Task: estimate the r²SCAN result for Bi3Mn2O14Y3 (R-3m, #166).
Answer: largest atomic spin magnetic moment 4.580 μ_B

Task: estimate the LDA result for EuPb3 (P4/mmm, #123).
Answer: largest atomic spin magnetic moment 7.025 μ_B

Task: estimate the HSE06 result for F2V (P4_2/mnm, #136).
Answer: largest atomic spin magnetic moment 2.732 μ_B

Q: What does r²SCAN give for Bi2FeAlO6 (R-3) (-1% biaxial strain in the (0001) plane)?
A: The largest atomic spin magnetic moment is 4.113 μ_B.

Q: What does HSE06 give for BiCr2O6Tl (Pmm2, #25)?
A: The largest atomic spin magnetic moment is 2.112 μ_B.

Task: estimate the PBE+U result for LiO6SrV2 (Cmmm, #65).
Answer: largest atomic spin magnetic moment 0.680 μ_B

Q: What does PBE give for F4LiV (I4_1md, #109) (+2.4% biaxial strain in the (100) plane)?
A: The largest atomic spin magnetic moment is 1.879 μ_B.

Q: What does vdW-DF give for CaO3V (Cmcm, #63)?
A: The largest atomic spin magnetic moment is 0.979 μ_B.